Calculated properties

DFT-PBEsol predicts that carbon atoms inserted at random interstitial positions in nickel disilicide (Fm-3m, No. 225) (5.8 defects per 100 lattice sites) (remark: many defects may have changed form on relaxing; not fully relaxed) has a root-mean-square displacement of the atoms from their lattice sites of 0.30 Å, a largest principal strain against the perfect crystal at equal volume (in any cell, uncertain by up to 2 points) of 2.2 %, a mean number of Si neighbors of an interstitial of 3.1 and a mean number of Ni neighbors of an interstitial of 1.1. DFT-PBEsol predicts that randomly distributed substitutional Mo on Al sites in ruthenium aluminide (Pm-3m, No. 221) (concentration 24% on the aluminum sublattice, 11.8 per 100 sites overall) has a root-mean-square displacement of the atoms from their lattice sites of 0.04 Å and a largest principal strain against the perfect crystal at equal volume (in any cell, uncertain by up to 2 points) of 0.1 %. DFT-PBEsol predicts that randomly placed Ti atoms on Si sites in TiSi2 (Fddd) (11.9 per 100 lattice sites, or 18% of the Si sites) (remark: a cell changed shape, which a film might not allow) has a root-mean-square displacement of the atoms from their lattice sites of 0.19 Å and a largest principal strain against the perfect crystal at equal volume (in any cell, uncertain by up to 2 points) of 3.4 %.